First-principles data

FeWCl5 (C2/c) was studied in HSE06, where its computed band gap energy Eg of the free-standing monolayer equals 3.03 eV.